- rhombohedral SrPdCl6 (space group R-3): DD-PBE0 theoretical min. direct gap 3.160 eV
- tetragonal tungsten trioxide (space group P4/ncc): TPSSh (remark: doubtful: the cell's symmetry or starting geometry may have kept it from a lower structure) theoretical min. direct gap 1.330 eV, median optical excitation energy 5.320 eV; vs experiment: WO3 (P21/c): smallest direct gap 3.5 eV (direct optical gap, photoelectrochemical)
- orthorhombic BaP2O4H4 (space group Ccce), uniaxial strain ε = +1% along [001]: evGW0@r²SCAN theoretical min. direct gap 8.155 eV
- monoclinic BeCdHgSe3 (space group Cm): MN12-SX theoretical min. direct gap 1.466 eV, orientationally averaged effective hole mass (harmonic average) 0.303 mₑ
- orthorhombic Al2InAs3 (space group Cmc21), uniaxial strain ∥ [001]: +1.5%, transverse dimensions constant: sX-LDA theoretical min. direct gap 1.448 eV
- monoclinic IrGe (space group P21/c), with the lattice vectors of IrSi: HSE06 (remark: doubtful) theoretical min. direct gap 1.071 eV
- Mg3BN3 (space group P4/mmm), +0.75% biaxial strain in the (100) plane: r2SCAN theoretical min. direct gap 0.830 eV
- BaSrAgP (space group F-43m): PBEsol (remark: doubtful) theoretical min. direct gap 0.531 eV
- rhombohedral BiTlF6 (space group R-3): HSE06 theoretical min. direct gap 4.500 eV, orientationally averaged effective hole mass (harmonic average) 1.230 mₑ
- Ge2Bi2S5, isolated sheet: GW (G0W0 from r²SCAN) theoretical min. direct gap 1.159 eV
- hexagonal MgHCl (space group P63/mmc), +1.5% (11-20) biaxial strain: B3LYP theoretical min. direct gap 4.605 eV
- tetragonal ordered Cs0.5Na0.5Br (space group P4/nmm): HSE06 theoretical min. direct gap 5.215 eV
- In2Al5As4P3 (space group R3m), at 1 GPa: HSE06 theoretical min. direct gap 1.938 eV
- RuO4 (space group C2/c), at 6 GPa: EV93 theoretical min. direct gap 2.303 eV
- monoclinic AgCdAlTe3 (space group Cm), (001) biaxial strain, ε∥ = +1.6%, ε⊥ = 0: MS2 theoretical min. direct gap 0.715 eV
- rhombohedral Sb2Se2Te (space group R-3m), uniaxial strain ε = +1% along [0001]: r²SCAN+D4 theoretical min. direct gap 0.672 eV
- monoclinic scandium dioxide (space group C2/m), -2.4% (001) biaxial strain: r2SCAN theoretical min. direct gap 4.015 eV
- rhombohedral SnGeSc4Se8 (space group R3m): PBEsol0 theoretical min. direct gap 2.180 eV
- wurtzite-kesterite Ag2ZnSiS4, uniaxial strain ε = +1.5% along [001]: B3PW91 theoretical min. direct gap 3.351 eV; vs experiment: unstrained Ag2ZnSiS4 (monoclinic, Pc): band gap 3.28 eV (direct)
- triclinic C12H7NO3 (space group P-1), at 1 GPa: HISS theoretical min. direct gap 3.221 eV
- HfMnIrGe (space group F-43m): HISS theoretical min. direct gap 1.469 eV, orientationally averaged effective hole mass (harmonic average) 0.258 mₑ, G_Hill 127.0 GPa, Young's modulus (Voigt–Reuss–Hill average) 321.6 GPa, c11 377.2 GPa, c12 154.4 GPa
- trigonal CaZrSeO6 (space group P312), (11-20) biaxial strain, ε∥ = +1.6%, ε⊥ = 0: HSE06 theoretical min. direct gap 4.004 eV, elastic strain energy 4.520 meV/atom, average in-plane stress (tensile positive) 3.504 GPa
- orthorhombic AgCNS (space group Pnnm): DD-RSH-CAM theoretical min. direct gap 4.761 eV
- LiLa2NbO6 (space group P21/c), +1.2% biaxial strain in the (001) plane: r2SCAN theoretical min. direct gap 3.989 eV
- triclinic C4Br4S3 (space group P-1), +0.75% (010) biaxial strain: HSE06+D3 theoretical min. direct gap 2.789 eV
- C8H6IN (space group P-1): SOGGA11 theoretical min. direct gap 3.396 eV
- K2CdCl4 (space group C2/m): DD-RSH-CAM theoretical min. direct gap 7.247 eV
- monoclinic benzene (C6H6), at 4 GPa: DSH theoretical min. direct gap 6.452 eV
- monoclinic ordered GaTe0.25S0.75 (space group Pm), [100]–[010] shear strain: +1.12%: LC-ωPBE theoretical min. direct gap 6.682 eV
- orthorhombic CsAlTe2 (space group Immm), at 4 GPa: MS1 theoretical min. direct gap 2.126 eV
- monoclinic InSbS (space group C2/m): M08-SO theoretical min. direct gap 3.424 eV
- monoclinic In5P2As2Sb (space group C2): revM11 theoretical min. direct gap 4.483 eV